Simulation summary

* monoclinic HfO2 (space group P21/c), interstitial Fe, charge -1, spin 1/2, about C1 symmetry, nucleus: O with 3 Hf at 2.05 to 2.15 Å, 2.77 Å from the atom with the most spin: HSE06 hybrid DFT net p spin on the atom (in its PAW sphere) 0.014 electrons
* hexagonal La₂O₃, vacancy on the lanthanum sublattice, charge -2, spin 1/2, about Cs symmetry, nucleus: O with 4 La at 2.36 to 2.53 Å, 2.98 Å from the atom with the most spin: HSE06 hybrid DFT (remark: this charge is never the stable one; the state is in doubt) net p spin on the atom (in its PAW sphere) 0.025 electrons
* α-quartz O₂Si (space group P3₂21, no. 154), tin–vacancy defect pair (Sn(Si)–V(O)), charge -1, spin 1/2, about C1 symmetry, nucleus: O with 2 Si at 1.61 to 1.63 Å, 3.76 Å from the atom with the most spin: HSE06 hybrid DFT net p spin on the atom (in its PAW sphere) 0.037 electrons
* GaN, iron–vacancy defect pair (Fe(Ga)–V(N)), charge +3, spin 5/2, about C3v symmetry, nucleus: N with 4 Ga at 1.99 to 2.08 Å and 1 Fe at 2.33 Å, 2.33 Å from the atom with the most spin: HSE06 hybrid DFT net p spin on the atom (in its PAW sphere) 0.084 electrons
* corundum (Al₂O₃), carbon–hydrogen defect pair (C(O)–Hᵢ), charge 0, spin 1/2, about C1 symmetry, nucleus: O with 4 Al at 1.84 to 2.04 Å, 2.59 Å from the atom with the most spin: HSE06 hybrid DFT net p spin on the atom (in its PAW sphere) 0.032 electrons
* rutile (O₂Ti), vacancy–vacancy defect pair (V(O)–V(Ti)), charge -1, spin 1/2, about C1 symmetry, nucleus: O with 2 Ti at 1.98 to 2.01 Å, with the most spin: HSE06 hybrid DFT (remark: this charge is never the stable one) net p spin on the atom (in its PAW sphere) 0.699 electrons
* monoclinic ZrO2 (space group P21/c), Cu on Zr's site, charge +1, spin 1, about C1 symmetry, nucleus: O with 1 Cu at 1.84 Å and 2 Zr at 2.36 to 2.44 Å, with the most spin: HSE06 hybrid DFT (remark: a lower, rearranged state exists) net p spin on the atom (in its PAW sphere) 0.733 electrons
* OZn, nitrogen–vacancy defect pair (N(O)–V(Zn)), charge -2, spin 1/2, about Cs symmetry, nucleus: N with 3 Zn at 1.90 to 1.91 Å, part of the defect and with the most spin: HSE06 hybrid DFT net p spin on the atom (in its PAW sphere) 0.557 electrons
* HfO₄Zr (space group Pc, no. 7), substitutional copper impurity at the hafnium site, polar orthorhombic phase, Hf and Zr in alternate (001) planes, charge -1, spin 1, about C1 symmetry, nucleus: O with 2 Zr at 2.07 to 2.17 Å and 1 Hf at 2.15 Å, 2.44 Å from the atom with the most spin: HSE06 hybrid DFT net p spin on the atom (in its PAW sphere) 0.037 electrons
* sinoite (N₂OSi₂), oxygen–vacancy defect pair (O(N)–V(Si)), charge 0, spin 1/2, about C1 symmetry, nucleus: N with 1 N at 1.39 Å and 2 Si at 1.79 to 1.89 Å, 1.39 Å from the atom with the most spin: HSE06 hybrid DFT net p spin on the atom (in its PAW sphere) 0.217 electrons
* beta-N₄Si₃ (space group P6₃/m, no. 176), substitutional arsenic impurity at the silicon site, charge 0, spin 1/2, about Cs symmetry, nucleus: N with 2 Si at 1.73 Å and 1 As at 1.84 Å, 1.84 Å from the atom with the most spin: HSE06 hybrid DFT (remark: this charge is never the stable one) net p spin on the atom (in its PAW sphere) 0.040 electrons
* 4H-CSi, nitrogen–vacancy defect pair (N(C)–V(Si)), 4H polytype, charge 0, spin 3/2, on the hexagonal site of C and the quasi-cubic site of Si, about Cs symmetry, nucleus: N with 3 Si at 1.78 Å, part of the defect, 3.47 Å from the atom with the most spin: HSE06 hybrid DFT (remark: a state with opposed spins is lower; not HSE06's ground state) net p spin on the atom (in its PAW sphere) 0.029 electrons
* wurtzite AlN (space group P63mc), As on Al's site, charge +1, spin 1/2, about Cs symmetry, nucleus: N with 3 Al at 1.90 to 1.94 Å and 1 As at 1.94 Å, 3.32 Å from the atom with the most spin, mean of 2 alike: HSE06 hybrid DFT (remark: this charge is never the stable one) net p spin on the atom (in its PAW sphere) 0.098 electrons
* c-In₂O₃, tin–vacancy defect pair (Sn(In)–V(In)), charge -1, spin 1/2, on the In site with 6 O at a mean 2.18 Å and the In site with 6 O at a mean 2.19 Å, about C1 symmetry, nucleus: O with 3 In at 2.20 to 2.28 Å, with the most spin: HSE06 hybrid DFT (remark: this charge is never the stable one) net p spin on the atom (in its PAW sphere) 0.690 electrons
* GaInO₄Zn (space group P2/m, no. 10), nitrogen–silicon defect pair (N(O)–Si(Ga)), Ga and Zn ordered in rows, charge +1, spin 1/2, on the O site with 2 Ga and 2 Zn at a mean 2.03 Å, about C1 symmetry, nucleus: O with 1 Si at 1.69 Å and 3 In at 2.27 to 2.32 Å, 2.6 Å from the atom with the most spin: HSE06 hybrid DFT net p spin on the atom (in its PAW sphere) 0.034 electrons
* β-Ga₂O₃ (space group C2/m, no. 12), oxygen–oxygen defect pair (Oᵢ–Oᵢ), charge -1, spin 1/2, about Ci symmetry, nucleus: O with 3 Ga at 1.84 to 1.96 Å, 2.52 Å from the atom with the most spin, mean of 2 alike: HSE06 hybrid DFT (remark: this charge is never the stable one) net p spin on the atom (in its PAW sphere) 0.013 electrons